Simulation summary

We ran r2SCAN on Cu3TaS3Te (R3m) and found that its C33 is 75.11 GPa, its C44 is 32.55 GPa, its Poisson's ratio (Voigt–Reuss–Hill average) is 0.237, its longitudinal wave speed c_L in a polycrystal is 3.730 km/s, its transverse wave speed c_T in a polycrystalline solid is 2.190 km/s and its Debye temperature from elastic constants is 257.6 K. When In4B2Sb3As3 (P-4m2) is calculated with PBEsol, the C33 is 89.03 GPa, the C44 is 30.77 GPa, the Poisson's ratio (Voigt–Reuss–Hill average) is 0.324, the Vickers hardness predicted by an empirical model is 3.685 GPa, the longitudinal wave speed c_L in a polycrystal is 4.007 km/s and the transverse wave speed c_T in a polycrystalline solid is 2.044 km/s. When GeHf₃O₈ (I-42m, No. 121) is calculated with HISS+SOC, the C33 is 385.0 GPa, the C44 is 17.51 GPa and the Poisson's ratio (Voigt–Reuss–Hill average) is 0.394. When MgSc2CSn (P4/mmm) is calculated with PBEsol, the C33 is 185.4 GPa, the C44 is 79.79 GPa, the Poisson's ratio (Voigt–Reuss–Hill average) is 0.173, the longitudinal wave speed c_L in a polycrystal is 6.723 km/s, the transverse wave speed c_T in a polycrystalline solid is 4.226 km/s and the Debye temperature from elastic constants is 531.5 K. We ran PBEsol on Ba6IrO (P-31m) and found that its C33 is 45.55 GPa, its C44 is 2.90 GPa, its Poisson's ratio (Voigt–Reuss–Hill average) is 0.313, its longitudinal wave speed c_L in a polycrystal is 2.021 km/s, its transverse wave speed c_T in a polycrystalline solid is 1.054 km/s and its Debye temperature from elastic constants is 99.11 K. We ran r2SCAN on Ga₃InN₄ (R3m, No. 160) and found that its C33 is 369.8 GPa, its C44 is 73.24 GPa, its Poisson's ratio (Voigt–Reuss–Hill average) is 0.284, its Vickers hardness predicted by an empirical model is 13.32 GPa, its longitudinal wave speed c_L in a polycrystal is 6.797 km/s and its transverse wave speed c_T in a polycrystalline solid is 3.731 km/s. When AlCo₃Sc₂ (R-3m, No. 166) is calculated with r2SCAN, the C33 is 221.3 GPa, the C44 is 41.19 GPa, the Poisson's ratio (Voigt–Reuss–Hill average) is 0.334, the longitudinal wave speed c_L in a polycrystal is 6.173 km/s, the transverse wave speed c_T in a polycrystalline solid is 3.084 km/s and the Debye temperature from elastic constants is 427.8 K. When AlCW₂ (P6₃/mmc, No. 194) is calculated with HSE06, the C33 is 389.9 GPa, the C44 is 147.4 GPa, the Poisson's ratio (Voigt–Reuss–Hill average) is 0.276, the longitudinal wave speed c_L in a polycrystal is 5.523 km/s, the transverse wave speed c_T in a polycrystalline solid is 3.072 km/s and the Debye temperature from elastic constants is 431.9 K.